Computed values

As measured, SiO2 (amorphous) has an ionisation energy of 9.4 eV.
Task: estimate the HSE06@PBE result for a (1 0 0)-oriented surface of α-cristobalite SiO2 [P41212] (5.1-Å-thick slab).
Answer: ionization potential 9.89 eV

Task: estimate the HSEsol result for a (1 1 0)-oriented surface of ordered Sc0.5Al0.5N [P4/mmm] (6.5-Å-thick slab).
Answer: ionization potential 4.35 eV

Task: estimate the PBE+D3(BJ) result for a sheet of Li3AlGa2S6 [C2] (3 layers).
Answer: ionization potential 6.73 eV

In experiments on SnS2 (P-3m1), the ionisation energy is 6.44 eV (single crystal, 300 K, slight surface contamination, possible band bending, XPS).
Q: What does PBEsol+D3(BJ) give for a sheet of berndtite (SnS2) [P-3m1] (1 layer thick)?
A: The ionization potential is 6.76 eV.

Task: estimate the HSE06 result for a (1 1 0)-oriented surface of ordered HgSe0.5Te0.5 [Pmc21] (7.7-Å-thick slab).
Answer: ionization potential 5.51 eV

Q: What does PBE give for a (0 0 1)-oriented surface of monoclinic AlNbO4 [C2/m] (18.7-Å-thick slab)?
A: The ionization potential is 6.84 eV.

Task: estimate the LDA result for a (11-20)-oriented surface of ordered InAs0.8Sb0.2 [R3m] (4.4-Å-thick slab).
Answer: ionization potential 5.14 eV

Task: estimate the LDA result for a sheet of GeC [P-6m2] (1 layer thick).
Answer: ionization potential 5.02 eV

Q: What does PBE give for a (1 1 0)-oriented surface of AgO4I [I-42m] (11.1-Å-thick slab)?
A: The ionization potential is 6.86 eV.

Q: What does revTPSS give for a (1 0 0)-oriented surface of mixed-valence perovskite CsAuBr3 (4.0-Å-thick slab)?
A: The ionization potential is 5.63 eV.

In the lab, TiO2 (phase not stated) shows an ionisation energy of 7.3 eV.
Task: estimate the WC result for the (100) surface of TiO2(B) [C2/m] (17.6 Å film).
Answer: ionization potential 7.47 eV

Task: estimate the PBE result for a (0 0 1)-oriented surface of C2/c clinoferrosilite (FeSiO3) (9.9-Å-thick slab).
Answer: ionization potential 4.90 eV